First-principles data

r2SCAN run on indium gallium oxide (amorphous, 1 In per 5 Ga), nearest metal to an H on metal at an O vacancy holding two H (charge 0) (remark: such values missed their lab check; a learned potential made the glass) finished: absolute ⁷¹Ga C_Q (mean of 4 sites where that metal is Ga) = 25.8 MHz, smallest magnitude of the ⁷¹Ga quadrupole coupling constant C_Q over 4 sites where the metal is Ga = 13.6 MHz, largest magnitude of the ⁷¹Ga quadrupole coupling constant C_Q over 4 sites where the metal is Ga = 34.2 MHz, 1σ spread in the absolute ⁷¹Ga quadrupole coupling constant C_Q across 4 sites where the atom is Ga = 8.7 MHz
LAK on r2SCAN geometries run on underdense amorphous InGaZnO4 of density 4.75 g/cm³, nearest metal to an H on metal at an O vacancy holding two H (charge +2) (remark: such values missed their lab check; a learned potential made the glass) finished: absolute ⁷¹Ga C_Q (mean of 6 sites where that metal is Ga) = 17.8 MHz, smallest magnitude of the ⁷¹Ga quadrupole coupling constant C_Q over 6 sites where the metal is Ga = 11.2 MHz, largest magnitude of the ⁷¹Ga quadrupole coupling constant C_Q over 6 sites where the metal is Ga = 32.3 MHz, 1σ spread in the absolute ⁷¹Ga quadrupole coupling constant C_Q across 6 sites where the atom is Ga = 7.9 MHz